Calculated properties

HSE06 predicts that O vacancy with added F near the amorphous Al2O3/amorphous SiO2 interface (within non-crystalline Al2O3, 2.6 Å from interface no. 1) (remark: one site in one model; not checked against measurements) has a binding energy (positive if bound) relative to a free F atom (charge +1 before and after) of 6.61 eV and a binding energy (positive if bound) relative to a free F atom (charge 0 before and after) of 5.42 eV.
HISS gives an N dangling bond plus added F (two Si back-bonds) near the Si3N4/GaN polar-face interfaces (Si3N4/GaN interface #2 (N-polar, (000-1)), 1.8 Å on the amorphous Si3N4 side) (remark: one site in one model; the site was built around H, so may be tight; a lower structure may be missing; the passivant doesn't stay bonded at the defect; the defect moves or rebonds away from this site; not checked against measurements) a binding energy (positive if bound) relative to a free F atom (charge -1 before and after) of 3.30 eV, a binding energy (positive if bound) relative to a free F atom (Fermi level at mid-gap of GaN) of 3.30 eV and a binding energy (positive if bound) relative to a free F atom (Fermi level at the CBM of GaN) of 5.17 eV.
r2SCAN predicts that a •N≡Ga3 dangling bond with an added F, near the interface of SiO2 on polar-face Al0.25Ga0.75N (at a depth of 1.1 Å in Al0.25Ga0.75N, measured from interface 2 between its N face (000-1) and SiO2) (remark: one site in one model; the defect moves or rebonds away from this site; the site was built around H, so may be tight; a lower structure may be missing; the passivant also bonds to other atoms; not checked against measurements) has a binding energy (positive if bound) relative to a free F atom (charge +1 before and after) of 1.47 eV.
r2SCAN predicts that an N vacancy with added F near the HfO2/GaN(0001) interface (at a depth of 1.5 Å in GaN, measured from interface 1 between its Ga face (0001) and HfO2) (remark: one site in one model; the defect moves or rebonds away from this site; includes a wider rearrangement of the stack; not checked against measurements) has a binding energy (positive if bound) relative to a free F atom (charge +2 before and after) of 4.37 eV, a binding energy (positive if bound) relative to a free F atom (charge +1 before and after) of 3.04 eV, a binding energy (positive if bound) relative to a free F atom (Fermi level at the VBM of GaN) of 3.17 eV and a binding energy (positive if bound) relative to a free F atom (Fermi level at mid-gap of GaN) of 4.14 eV.
r2SCAN gives an O vacancy with added F near the interface of SiO2 on the polar faces of 4H-SiC (model 3) (depth 0.8 Å from interface 1 into amorphous SiO2, 4H-SiC Si face (0001)) (remark: one site in one model; the passivant doesn't stay bonded at the defect; not checked against measurements) a binding energy (positive if bound) relative to a free F atom (charge 0 before and after) of 4.63 eV, a binding energy (positive if bound) relative to a free F atom (Fermi level at mid-gap of 4H-SiC) of 4.63 eV and a binding energy (positive if bound) relative to a free F atom (Fermi level at the CBM of 4H-SiC) of 5.35 eV.
HISS predicts that (N_O + F) near the a-SiO2/a-InGaZnO4 interface (model 2) (within non-crystalline InGaZnO4, 1.5 Å from interface no. 1) (remark: one site in one model; the defect moves or rebonds away from this site; an unsure charge correction; its depth differs with its charge; not checked against measurements) has a binding energy (positive if bound) relative to a free F atom (charge +3 before and after) of 4.31 eV.
r²SCAN+rVV10 predicts that an O vacancy plus F close to the interface between amorphous HfO2 and a WS2 monolayer (within non-crystalline HfO2, 1.1 Å from interface no. 1) (remark: one site in one model; the defect moves or rebonds away from this site; a lower structure may be missing; not checked against measurements) has a binding energy (positive if bound) relative to a free F atom (Fermi level at the VBM of monolayer WS2) of 4.22 eV, a binding energy (positive if bound) relative to a free F atom (Fermi level at mid-gap of monolayer WS2) of 5.07 eV and a binding energy (positive if bound) relative to a free F atom (Fermi level at the CBM of monolayer WS2) of 5.93 eV.
HISS gives a Ge dangling bond (backed by three Ge) with added F near the nitrided GeO2/Ge(001) interface (in the germanium, 0.9 Å away from interface 2) (remark: one site in one model; the site was built around H, so may be tight; a lower structure may be missing; the defect moves or rebonds away from this site; not checked against measurements) a binding energy (positive if bound) relative to a free F atom (charge -1 before and after) of 1.26 eV.
HISS predicts that a Si dangling bond (backed by one Ge, one O and one Si) with added F near the interface of SiO2 on Si0.5Ge0.5(001) strained to Si (Si0.5Ge0.5 side of interface 2, d = 0.7 Å) (remark: one site in one model; the site was built around H, so may be tight; a lower structure may be missing; not checked against measurements) has a binding energy (positive if bound) relative to a free F atom (charge 0 before and after) of 5.71 eV, a binding energy (positive if bound) relative to a free F atom (Fermi level at the VBM of Si0.5Ge0.5) of 5.50 eV, a binding energy (positive if bound) relative to a free F atom (Fermi level at mid-gap of Si0.5Ge0.5) of 5.71 eV and a binding energy (positive if bound) relative to a free F atom (Fermi level at the CBM of Si0.5Ge0.5) of 5.71 eV.
HSE06 gives defect complex of N_O and F near the interface of amorphous HfO2 on amorphous In2O3 (within non-crystalline In2O3, 2.3 Å from interface no. 1) (remark: one site in one model; includes a wider rearrangement of the stack; not checked against measurements) a binding energy (positive if bound) relative to a free F atom (charge +4 before and after) of 4.96 eV, a binding energy (positive if bound) relative to a free F atom (charge +3 before and after) of 5.54 eV and a binding energy (positive if bound) relative to a free F atom (Fermi level at the CBM of amorphous In2O3) of 5.04 eV.
r2SCAN gives Sn on Ga's site with added F near the interface of amorphous HfO2 on amorphous InGaZnO4 (2.9 Å into the amorphous InGaZnO4 from interface 1) (remark: one site in one model; its depth differs with its charge; not checked against measurements) a binding energy (positive if bound) relative to a free F atom (Fermi level at the VBM of amorphous InGaZnO4) of 2.42 eV, a binding energy (positive if bound) relative to a free F atom (Fermi level at mid-gap of amorphous InGaZnO4) of 3.18 eV and a binding energy (positive if bound) relative to a free F atom (Fermi level at the CBM of amorphous InGaZnO4) of 3.93 eV.
HSE06 predicts that a Si dangling bond (backed by two Si and one Ge, a centre of the Pb family) with added F near the interface of SiO2 on Si0.75Ge0.25(001) strained to Si (0.9 Å into the Si0.75Ge0.25 from interface 1) (remark: one site in one model; the site was built around H, so may be tight; a lower structure may be missing; not checked against measurements) has a binding energy (positive if bound) relative to a free F atom (charge 0 before and after) of 5.62 eV, a binding energy (positive if bound) relative to a free F atom (Fermi level at the VBM of Si0.75Ge0.25) of 5.62 eV, a binding energy (positive if bound) relative to a free F atom (Fermi level at mid-gap of Si0.75Ge0.25) of 5.62 eV and a binding energy (positive if bound) relative to a free F atom (Fermi level at the CBM of Si0.75Ge0.25) of 5.27 eV.
r2SCAN predicts that a •In≡P2O dangling bond with an added F, near the HfO2/InP(001) interface with In termination (InP side of interface 2 with HfO2 (lower InP(001) face, cation-terminated), distance 1.0 Å) (remark: one site in one model; the site was built around H, so may be tight; a lower structure may be missing; not checked against measurements) has a binding energy (positive if bound) relative to a free F atom (Fermi level at mid-gap of InP) of 4.15 eV and a binding energy (positive if bound) relative to a free F atom (Fermi level at the CBM of InP) of 4.65 eV.
HSE06 predicts that a •As≡Ga2Al dangling bond with an added F, near the Al2O3/GaAs(001) interface with As termination (1.0 Å from interface 2 on the GaAs side, bottom As-terminated GaAs(001) surface in contact with Al2O3) (remark: one site in one model; the site was built around H, so may be tight; a lower structure may be missing; the passivant doesn't stay bonded at the defect; includes a wider rearrangement of the stack; the defect moves or rebonds away from this site; not checked against measurements) has a binding energy (positive if bound) relative to a free F atom (charge -1 before and after) of 4.98 eV and a binding energy (positive if bound) relative to a free F atom (Fermi level at mid-gap of GaAs) of 4.06 eV.
HSE06 predicts that an N vacancy with added F near the Al2SiO5/GaN(0001) interface (at a depth of 1.5 Å in GaN, measured from interface 1 between its Ga face (0001) and Al2SiO5) (remark: one site in one model; the defect moves or rebonds away from this site; includes a wider rearrangement of the stack; not checked against measurements) has a binding energy (positive if bound) relative to a free F atom (charge +2 before and after) of 4.08 eV, a binding energy (positive if bound) relative to a free F atom (Fermi level at the VBM of GaN) of 1.40 eV and a binding energy (positive if bound) relative to a free F atom (Fermi level at mid-gap of GaN) of 3.00 eV.
HISS predicts that an N vacancy with added F near the interface of Si3N4 on the polar faces of Al0.25Ga0.75N (3.9 Å into the Al0.25Ga0.75N from interface 1, the metal face, (0001), of Al0.25Ga0.75N against Si3N4) (remark: one site in one model; not checked against measurements) has a binding energy (positive if bound) relative to a free F atom (charge +2 before and after) of 6.48 eV, a binding energy (positive if bound) relative to a free F atom (charge +1 before and after) of 4.16 eV, a binding energy (positive if bound) relative to a free F atom (charge 0 before and after) of 4.74 eV, a binding energy (positive if bound) relative to a free F atom (Fermi level at the VBM of Al0.25Ga0.75N) of 5.38 eV, a binding energy (positive if bound) relative to a free F atom (Fermi level at mid-gap of Al0.25Ga0.75N) of 5.20 eV and a binding energy (positive if bound) relative to a free F atom (Fermi level at the CBM of Al0.25Ga0.75N) of 3.97 eV.
HSE06 gives defect complex of C_O and F near the interface of amorphous Al2O3 on amorphous InGaZnO4 (within non-crystalline InGaZnO4, 1.2 Å from interface no. 1) (remark: one site in one model; includes a wider rearrangement of the stack; its depth differs with its charge; not checked against measurements) a binding energy (positive if bound) relative to a free F atom (charge 0 before and after) of 3.87 eV.
r2SCAN predicts that a Ge dangling bond (backed by two Ge and one Si) with added F near the interface of SiO2 on relaxed Si0.25Ge0.75(001) (Si0.25Ge0.75 side of interface 2, d = 0.5 Å) (remark: one site in one model; the site was built around H, so may be tight; a lower structure may be missing; not checked against measurements) has a binding energy (positive if bound) relative to a free F atom (charge 0 before and after) of 4.79 eV, a binding energy (positive if bound) relative to a free F atom (Fermi level at the VBM of Si0.25Ge0.75) of 4.79 eV, a binding energy (positive if bound) relative to a free F atom (Fermi level at mid-gap of Si0.25Ge0.75) of 4.69 eV and a binding energy (positive if bound) relative to a free F atom (Fermi level at the CBM of Si0.25Ge0.75) of 4.45 eV.
HSE06 predicts that an O vacancy with added F near the interface of amorphous Al2O3 on β-Ga2O3(-201) (5.0 Å into the amorphous Al2O3 from interface 1) (remark: one site in one model; a lower structure may be missing; not checked against measurements) has a binding energy (positive if bound) relative to a free F atom (Fermi level at the VBM of β-Ga2O3) of 2.05 eV, a binding energy (positive if bound) relative to a free F atom (Fermi level at mid-gap of β-Ga2O3) of 4.14 eV and a binding energy (positive if bound) relative to a free F atom (Fermi level at the CBM of β-Ga2O3) of 6.24 eV.